When Li2ZnGeSe4 (Pmn21) is calculated with DFT-r2SCAN, the hole effective mass (harmonic mean over directions) is 0.632 m0. We ran DFT-PBEsol on AuAsS4 (C2/c) and found that its hole effective mass (harmonic mean over directions) is 1.272 m0. We ran DFT-PBEsol on GeSe2 (P4_12_12) and found that its hole effective mass (harmonic mean over directions) is 0.572 m0 and its median ħω of optical transitions is 3.885 eV. When C7H5ClO2 (P21) is calculated with DFT (LDA) (remark: doubtful), the hole effective mass (harmonic mean over directions) is 3.240 m0. We ran DFT-r2SCAN on CdLi2STe (P3m1) (+3% (0001) biaxial strain) and found that its hole effective mass (harmonic mean over directions) is 0.443 m0, its strain energy per atom is 8.717 meV atom⁻¹ and its mean in-plane stress σ∥ (positive = tensile) is 1.990 GPa. We ran DFT-r2SCAN on GeO2 (Pbca) (lattice parameters set to TiO2 values) and found that its hole effective mass (harmonic mean over directions) is 2.977 m0 and its median ħω of optical transitions is 9.457 eV. When ZnPbTe2 (R3m) (biaxially strained by +2% in the (0001) plane, cell otherwise fixed) is calculated with optB88-vdW, the hole effective mass (harmonic mean over directions) is 0.459 m0. We ran r²SCAN+D3(BJ)-ATM on thiourea (CH4N2S) phase VI (at 2 GPa) and found that its hole effective mass (harmonic mean over directions) is 1.726 m0.